PBEsol predicts that YbRu2As2 (ytterbium ruthenium arsenide) [I4/mmm, No. 139] has a ρel-ph (T = 300 K, lowest-resistivity direction) of 11.48 micro-ohm cm, a ratio of the resistivity along the least conductive direction to that along the most conductive of 2.04, a resistivity due to phonon scattering at 77 K, calculated with Ziman's formula of 2.96 micro-ohm cm, a phonon-limited TCR at 300 K of 0.36 % per K, a Drude scattering time τ at 300 K of 22.7 fs and a ħω_p (PBEsol) of 3.52 eV.
PBEsol predicts that ScTi2N3 (scandium titanium nitride) [Immm, No. 71] has a ρel-ph (T = 300 K, lowest-resistivity direction) of 14.40 micro-ohm cm, a ratio of the resistivity along the least conductive direction to that along the most conductive of 1.26, a resistivity due to phonon scattering at 77 K, calculated with Ziman's formula of 0.92 micro-ohm cm, a phonon-limited TCR at 300 K of 0.47 % per K, a Drude scattering time τ at 300 K of 8.0 fs and a ħω_p (PBEsol) of 6.19 eV.
PBEsol gives HfSe (hafnium selenide) [P63/mmc, No. 194] a ρel-ph (T = 300 K, lowest-resistivity direction) of 24.17 micro-ohm cm, a ratio of the resistivity along the least conductive direction to that along the most conductive of 1.00, a resistivity due to phonon scattering at 77 K, calculated with Ziman's formula of 4.22 micro-ohm cm, a phonon-limited TCR at 300 K of 0.36 % per K, a Drude scattering time τ at 300 K of 16.1 fs and a ħω_p (PBEsol) of 3.55 eV.
PBEsol predicts that Ta2CP [P63/mmc, No. 194] has a ρel-ph (T = 300 K, lowest-resistivity direction) of 12.91 micro-ohm cm, a ratio of the resistivity along the least conductive direction to that along the most conductive of 1.17, a resistivity due to phonon scattering at 77 K, calculated with Ziman's formula of 1.81 micro-ohm cm, a phonon-limited TCR at 300 K of 0.41 % per K, a Drude scattering time τ at 300 K of 11.0 fs and a ħω_p (PBEsol) of 5.57 eV.
PBEsol gives CaTaN2 (calcium tantalum nitride) [R-3m, No. 166] a ρel-ph (T = 300 K, lowest-resistivity direction) of 34.21 micro-ohm cm, a ratio of the resistivity along the least conductive direction to that along the most conductive of 1.74, a resistivity due to phonon scattering at 77 K, calculated with Ziman's formula of 5.57 micro-ohm cm, a phonon-limited TCR at 300 K of 0.41 % per K, a Drude scattering time τ at 300 K of 4.1 fs and a ħω_p (PBEsol) of 5.45 eV.
r2SCAN gives ReB2-type WB2 [P63/mmc] a ρel-ph (T = 300 K, lowest-resistivity direction) of 6.30 micro-ohm cm, a ratio of the resistivity along the least conductive direction to that along the most conductive of 2.51, an electrical resistivity due to phonon scattering at 77 K, calculated with Ziman's formula and the r2SCAN functional of 0.99 micro-ohm cm, a r2SCAN relative temperature coefficient of the electron-phonon resistivity, d(ln ρ)/dT, at 300 K of 0.47 % per K, a r2SCAN Drude scattering time τ at 300 K of 37.7 fs and an intraband plasma energy at the r2SCAN level of 3.51 eV.
PBEsol predicts that the Rh-Ir-Al compound RhIrAl2 [Fm-3m, No. 225] has a ρel-ph (T = 300 K, lowest-resistivity direction) of 5.28 micro-ohm cm, a ratio of the resistivity along the least conductive direction to that along the most conductive of 1.00, a resistivity due to phonon scattering at 77 K, calculated with Ziman's formula of 0.68 micro-ohm cm, a phonon-limited TCR at 300 K of 0.39 % per K, a Drude scattering time τ at 300 K of 42.0 fs and a ħω_p (PBEsol) of 4.70 eV.
PBEsol gives HfTaCAs [P-3m1] a ρel-ph (T = 300 K, lowest-resistivity direction) of 14.97 micro-ohm cm, a ratio of the resistivity along the least conductive direction to that along the most conductive of 1.02, a resistivity due to phonon scattering at 77 K, calculated with Ziman's formula of 1.87 micro-ohm cm, a phonon-limited TCR at 300 K of 0.41 % per K, a Drude scattering time τ at 300 K of 30.6 fs and a ħω_p (PBEsol) of 3.24 eV.
r2SCAN predicts that the Ba-Hg compound Ba2Hg [I4/mmm, No. 139] has a ρel-ph (T = 300 K, lowest-resistivity direction) of 36.88 micro-ohm cm, a ratio of the resistivity along the least conductive direction to that along the most conductive of 1.22, an electrical resistivity due to phonon scattering at 77 K, calculated with Ziman's formula and the r2SCAN functional of 9.29 micro-ohm cm, a r2SCAN relative temperature coefficient of the electron-phonon resistivity, d(ln ρ)/dT, at 300 K of 0.337 % per K, a r2SCAN Drude scattering time τ at 300 K of 9.9 fs and an intraband plasma energy at the r2SCAN level of 3.56 eV.
PBEsol gives CaNi2Si (calcium nickel silicide) [P63/mmc, No. 194] a ρel-ph (T = 300 K, lowest-resistivity direction) of 8.06 micro-ohm cm, a ratio of the resistivity along the least conductive direction to that along the most conductive of 5.35, a resistivity due to phonon scattering at 77 K, calculated with Ziman's formula of 1.50 micro-ohm cm, a phonon-limited TCR at 300 K of 0.37 % per K, a Drude scattering time τ at 300 K of 14.2 fs and a ħω_p (PBEsol) of 5.59 eV.
PBEsol predicts that CsRh2As2 (cesium rhodium arsenide) [I4/mmm, No. 139] has a ρel-ph (T = 300 K, lowest-resistivity direction) of 16.34 micro-ohm cm, a ratio of the resistivity along the least conductive direction to that along the most conductive of 5.01, a resistivity due to phonon scattering at 77 K, calculated with Ziman's formula of 3.72 micro-ohm cm, a phonon-limited TCR at 300 K of 0.36 % per K, a Drude scattering time τ at 300 K of 19.9 fs and a ħω_p (PBEsol) of 3.32 eV.
r2SCAN gives LaRu2Si2 (lanthanum ruthenium silicide) [I4/mmm, No. 139] a ρel-ph (T = 300 K, lowest-resistivity direction) of 10.09 micro-ohm cm, a ratio of the resistivity along the least conductive direction to that along the most conductive of 2.46, an electrical resistivity due to phonon scattering at 77 K, calculated with Ziman's formula and the r2SCAN functional of 2.39 micro-ohm cm, a r2SCAN relative temperature coefficient of the electron-phonon resistivity, d(ln ρ)/dT, at 300 K of 0.38 % per K, a r2SCAN Drude scattering time τ at 300 K of 16.7 fs and an intraband plasma energy at the r2SCAN level of 4.19 eV.
PBEsol predicts that YZnAl [P63mc] has a ρel-ph (T = 300 K, lowest-resistivity direction) of 14.13 micro-ohm cm, a ratio of the resistivity along the least conductive direction to that along the most conductive of 3.81, a resistivity due to phonon scattering at 77 K, calculated with Ziman's formula of 2.67 micro-ohm cm, a phonon-limited TCR at 300 K of 0.37 % per K, a Drude scattering time τ at 300 K of 38.1 fs and a ħω_p (PBEsol) of 2.62 eV.
PBEsol predicts that the Yb-Pb compound YbPb [P4/mmm, No. 123] has a ρel-ph (T = 300 K, lowest-resistivity direction) of 10.61 micro-ohm cm, a ratio of the resistivity along the least conductive direction to that along the most conductive of 2.64, a resistivity due to phonon scattering at 77 K, calculated with Ziman's formula of 3.07 micro-ohm cm, a phonon-limited TCR at 300 K of 0.339 % per K, a Drude scattering time τ at 300 K of 15.3 fs and a ħω_p (PBEsol) of 4.89 eV.
PBEsol gives Nb2CS MAX phase [P63/mmc, No. 194] a ρel-ph (T = 300 K, lowest-resistivity direction) of 21.27 micro-ohm cm, a ratio of the resistivity along the least conductive direction to that along the most conductive of 3.01, a resistivity due to phonon scattering at 77 K, calculated with Ziman's formula of 3.40 micro-ohm cm, a phonon-limited TCR at 300 K of 0.40 % per K, a Drude scattering time τ at 300 K of 6.8 fs and a ħω_p (PBEsol) of 5.12 eV.
PBEsol gives LiGe [P4/mmm] a ρel-ph (T = 300 K, lowest-resistivity direction) of 6.86 micro-ohm cm, a ratio of the resistivity along the least conductive direction to that along the most conductive of 1.92, a resistivity due to phonon scattering at 77 K, calculated with Ziman's formula of 1.33 micro-ohm cm, a phonon-limited TCR at 300 K of 0.36 % per K, a Drude scattering time τ at 300 K of 6.5 fs and a ħω_p (PBEsol) of 9.57 eV.